Computed values

Q: What does collision-limit rate theory on CCSD(T)//ωB97X-D3(BJ) give for the metathesis reaction TaHI4 + BH3 → TaH2I3 + BH2I in the gas phase (remark: not checked against measurements; no saddle was found, and the real rate may be far lower; the pair may be trapped as a complex)?
A: The log10 of an upper bound on the rate constant in cm³ molecule⁻¹ s⁻¹ (100 °C, high-pressure limit) is -17.2, the log10 of an upper bound on the rate constant in cm³ molecule⁻¹ s⁻¹ (200 °C, high-pressure limit) is -15.2, the log10 of an upper bound on the rate constant in cm³ molecule⁻¹ s⁻¹ (300 °C, high-pressure limit) is -13.9 and the log10 of an upper bound on the rate constant in cm³ molecule⁻¹ s⁻¹ (400 °C, high-pressure limit) is -12.9.

Q: What does collision-limit rate theory on r²SCAN-D4//ωB97X-D3(BJ) give for the gas-phase protolysis NiH(tmeda)Cl + H2 → NiH2(tmeda) + HCl (tmeda: tetramethylethylenediamine) (remark: the same calculation in ωB97M-V missed its lab check on rates; no saddle was found, and the real rate may be far lower; a ground state's spin is unsure; needs a change of spin, so may be far slower)?
A: The log10 of an upper bound on the rate constant in cm³ molecule⁻¹ s⁻¹ (100 °C, triplet path, high-pressure limit) is -25.4, the log10 of an upper bound on the rate constant in cm³ molecule⁻¹ s⁻¹ (200 °C, triplet path, high-pressure limit) is -22.0, the log10 of an upper bound on the rate constant in cm³ molecule⁻¹ s⁻¹ (300 °C, triplet path, high-pressure limit) is -19.7 and the log10 of an upper bound on the rate constant in cm³ molecule⁻¹ s⁻¹ (400 °C, triplet path, high-pressure limit) is -18.1.

Task: estimate the collision-limit rate theory on PBE0-D3(BJ)//ωB97X-D3(BJ) result for the gas-phase ligand exchange TiH2CpCl + SiH4 → TiH3Cp + SiH3Cl (remark: not checked against measurements; no saddle was found, and the real rate may be far lower; one step's saddle wasn't found in DFT).
Answer: log10 of an upper bound on the rate constant in cm³ molecule⁻¹ s⁻¹ (100 °C, high-pressure limit) -26.8, log10 of an upper bound on the rate constant in cm³ molecule⁻¹ s⁻¹ (200 °C, high-pressure limit) -22.8, log10 of an upper bound on the rate constant in cm³ molecule⁻¹ s⁻¹ (300 °C, high-pressure limit) -20.2 and log10 of an upper bound on the rate constant in cm³ molecule⁻¹ s⁻¹ (400 °C, high-pressure limit) -18.3

Task: estimate the collision theory for hard spheres 5 Å across result for the metathesis reaction SnHCl + AlH3 → SnH2 + AlH2Cl in the gas phase (remark: not checked against measurements; no saddle was found, and the real rate may be far lower; the pair may be trapped as a complex).
Answer: log10 of an upper bound on the rate constant in cm³ molecule⁻¹ s⁻¹ (100 °C, high-pressure limit) -9.4, log10 of an upper bound on the rate constant in cm³ molecule⁻¹ s⁻¹ (200 °C, high-pressure limit) -9.3, log10 of an upper bound on the rate constant in cm³ molecule⁻¹ s⁻¹ (300 °C, high-pressure limit) -9.3 and log10 of an upper bound on the rate constant in cm³ molecule⁻¹ s⁻¹ (400 °C, high-pressure limit) -9.2

Q: What does collision theory for hard spheres 5 Å across give for the gas-phase ligand exchange Mo((CH3)3CN)2Cl2 + Al(CH3)3 → Mo((CH3)3CN)2(CH3)Cl + Al(CH3)2Cl (remark: not checked against measurements; no saddle was found, and the real rate may be far lower)?
A: The log10 of an upper bound on the rate constant in cm³ molecule⁻¹ s⁻¹ (100 °C, high-pressure limit) is -9.5, the log10 of an upper bound on the rate constant in cm³ molecule⁻¹ s⁻¹ (200 °C, high-pressure limit) is -9.5, the log10 of an upper bound on the rate constant in cm³ molecule⁻¹ s⁻¹ (300 °C, high-pressure limit) is -9.4 and the log10 of an upper bound on the rate constant in cm³ molecule⁻¹ s⁻¹ (400 °C, high-pressure limit) is -9.4.

Task: estimate the collision-limit rate theory on PBE0-D3(BJ)//ωB97X-D3(BJ) result for the gas-phase ligand exchange MgCp2 + AlH3 → MgHCp + AlH2Cp (remark: not checked against measurements; no saddle was found, and the real rate may be far lower).
Answer: log10 of an upper bound on the rate constant in cm³ molecule⁻¹ s⁻¹ (100 °C, high-pressure limit) -14.9, log10 of an upper bound on the rate constant in cm³ molecule⁻¹ s⁻¹ (200 °C, high-pressure limit) -13.3, log10 of an upper bound on the rate constant in cm³ molecule⁻¹ s⁻¹ (300 °C, high-pressure limit) -12.2 and log10 of an upper bound on the rate constant in cm³ molecule⁻¹ s⁻¹ (400 °C, high-pressure limit) -11.4

Task: estimate the collision-limit rate theory on PW6B95-D3(BJ)//ωB97X-D3(BJ) result for the gas-phase insertion ScCp2Cl + SiF2 → Sc(SiClF2)Cp2 (remark: the same calculation in ωB97M-V missed its lab check on rates; no saddle was found, and the real rate may be far lower; may be far slower at low pressure; the bond is only partly broken in the product).
Answer: log10 of an upper bound on the rate constant in cm³ molecule⁻¹ s⁻¹ (100 °C, high-pressure limit) -9.5, log10 of an upper bound on the rate constant in cm³ molecule⁻¹ s⁻¹ (200 °C, high-pressure limit) -9.5, log10 of an upper bound on the rate constant in cm³ molecule⁻¹ s⁻¹ (300 °C, high-pressure limit) -9.4 and log10 of an upper bound on the rate constant in cm³ molecule⁻¹ s⁻¹ (400 °C, high-pressure limit) -9.4

Q: What does collision-limit rate theory on r²SCAN-D4//ωB97X-D3(BJ) give for the gas-phase protolysis ScCp2Cl + HI → ScCp2I + HCl (remark: the same calculation in ωB97M-V missed its lab check on rates; no saddle was found, and the real rate may be far lower)?
A: The log10 of an upper bound on the rate constant in cm³ molecule⁻¹ s⁻¹ (100 °C, high-pressure limit) is -10.5, the log10 of an upper bound on the rate constant in cm³ molecule⁻¹ s⁻¹ (200 °C, high-pressure limit) is -10.4, the log10 of an upper bound on the rate constant in cm³ molecule⁻¹ s⁻¹ (300 °C, high-pressure limit) is -10.3 and the log10 of an upper bound on the rate constant in cm³ molecule⁻¹ s⁻¹ (400 °C, high-pressure limit) is -10.2.

Q: What does collision-limit rate theory on PBE0-D3(BJ)//ωB97X-D3(BJ) give for the metathesis reaction TaH(CH3)3Cl + AlH3 → TaH2(CH3)3 + AlH2Cl in the gas phase (remark: not checked against measurements; no saddle was found, and the real rate may be far lower; the pair may be trapped as a complex)?
A: The log10 of an upper bound on the rate constant in cm³ molecule⁻¹ s⁻¹ (100 °C, high-pressure limit) is -10.2, the log10 of an upper bound on the rate constant in cm³ molecule⁻¹ s⁻¹ (200 °C, high-pressure limit) is -9.8, the log10 of an upper bound on the rate constant in cm³ molecule⁻¹ s⁻¹ (300 °C, high-pressure limit) is -9.6 and the log10 of an upper bound on the rate constant in cm³ molecule⁻¹ s⁻¹ (400 °C, high-pressure limit) is -9.5.

Task: estimate the collision-limit rate theory on r²SCAN-D4//ωB97X-D3(BJ) result for the gas-phase protolysis Ni(tmeda)Cl2 + CH3CH(CH3)OH → Ni(CH3CH(CH3)O)(tmeda)Cl + HCl (tmeda: tetramethylethylenediamine) (remark: the same calculation in ωB97M-V missed its lab check on rates; no saddle was found, and the real rate may be far lower).
Answer: log10 of an upper bound on the rate constant in cm³ molecule⁻¹ s⁻¹ (100 °C, high-pressure limit) -24.2, log10 of an upper bound on the rate constant in cm³ molecule⁻¹ s⁻¹ (200 °C, high-pressure limit) -21.5, log10 of an upper bound on the rate constant in cm³ molecule⁻¹ s⁻¹ (300 °C, high-pressure limit) -19.8 and log10 of an upper bound on the rate constant in cm³ molecule⁻¹ s⁻¹ (400 °C, high-pressure limit) -18.6

Task: estimate the collision-limit rate theory on PBE0-D3(BJ)//ωB97X-D3(BJ) result for the gas-phase reaction Sc(OH)2Br + H2O → Sc(OH)3 + HBr (remark: the same calculation in ωB97M-V missed its lab check on rates; no saddle was found, and the real rate may be far lower; a structure keeps a stray imaginary mode).
Answer: log10 of an upper bound on the rate constant in cm³ molecule⁻¹ s⁻¹ (100 °C, high-pressure limit) -17.7, log10 of an upper bound on the rate constant in cm³ molecule⁻¹ s⁻¹ (200 °C, high-pressure limit) -15.9, log10 of an upper bound on the rate constant in cm³ molecule⁻¹ s⁻¹ (300 °C, high-pressure limit) -14.7 and log10 of an upper bound on the rate constant in cm³ molecule⁻¹ s⁻¹ (400 °C, high-pressure limit) -13.9

Q: What does collision-limit rate theory on r²SCAN-D4//ωB97X-D3(BJ) give for the gas-phase protolysis Ir(acac)(cod) + CH3CH(CH3)OH → Ir(CH3CH(CH3)O)(cod) + Hacac (Hacac: acetylacetone (enol), acac: acetylacetonate, cod: 1,5-cyclooctadiene) (remark: the same calculation in ωB97M-V missed its lab check on rates; no saddle was found, and the real rate may be far lower)?
A: The log10 of an upper bound on the rate constant in cm³ molecule⁻¹ s⁻¹ (100 °C, high-pressure limit) is -27.3, the log10 of an upper bound on the rate constant in cm³ molecule⁻¹ s⁻¹ (200 °C, high-pressure limit) is -23.5, the log10 of an upper bound on the rate constant in cm³ molecule⁻¹ s⁻¹ (300 °C, high-pressure limit) is -20.9 and the log10 of an upper bound on the rate constant in cm³ molecule⁻¹ s⁻¹ (400 °C, high-pressure limit) is -19.2.